DFT results

calcium bismuth tin oxide (CaBi2SnO6) in R3, Cl replacing O (Cl_O) (4-fold site), 1 in 18 | WC | calculated maximum bandgap in the neighbourhood of the Fermi energy: 1.982 eV | calculated energy of the lowest unoccupied state relative to the highest occupied state: 0.000 eV